DFT results

silver ferrite (AgFeO2) in C2/c by r2SCAN+U → effective mass of electrons 1.40 m0
AgCu3Mn4O12 in Im-3 by r2SCAN+U → d ln M/d ln V 0.72, bulk modulus 205 GPa
CuAu2Ga2 in Cmc2_1 by r²SCAN → unscreened plasma energy of the conduction electrons 5.78 eV, lowest unscreened intraband plasma energy over electric-field directions 4.22 eV, lowest plasmon excitation energy 13.20 eV, quasi-static Q_LSPR (−ε_1/ε_2) at 633 nm 0.51, solar absorptance of an opaque sample 28 %, light transmittance τ_v of a 10 nm layer 19 %
Ba2NiPdIn4 in Amm2 by r²SCAN → minimum Ni–In interatomic distance 2.66 Å, minimum Pd–In interatomic distance 2.79 Å, minimum Ba–Ni interatomic distance 3.20 Å, minimum Ba–Pd interatomic distance 3.23 Å
PbCu2TeO6 in P1 by r²SCAN → V/N 13.3 A^3/atom
LaSiAs3 in Pna21 by r²SCAN → 11 component of the elastic stiffness tensor in Voigt notation 102 GPa, 12 component of the elastic stiffness tensor in Voigt notation 37.2 GPa, 13 component of the elastic stiffness tensor in Voigt notation 13.3 GPa, 22 component of the elastic stiffness tensor in Voigt notation 120 GPa, 23 component of the elastic stiffness tensor in Voigt notation 28.5 GPa, 33 component of the elastic stiffness tensor in Voigt notation 138 GPa
Y6GaSe5 in C2/m by r²SCAN → gallium electric field gradient (V_zz) 0.37 ×10²¹ V/m², asymmetry parameter of the electric field gradient at Ga 0.15, modulus of the gallium nuclear quadrupole coupling e²Qq/h 1.53 MHz, max. NQR freq. (Ga) 0.768 MHz
In2GaBi in P2_1/m by r2SCAN+rVV10 → ε_2 at 0.5 eV excluding the intraband (Drude) term 141, ε_2 at 0.75 eV excluding the intraband (Drude) term 93, ε_2 at 1 eV excluding the intraband (Drude) term 75, ε_2 at 1.25 eV excluding the intraband (Drude) term 50, ε_2 at 1.5 eV excluding the intraband (Drude) term 38, ε_2 at 2 eV excluding the intraband (Drude) term 24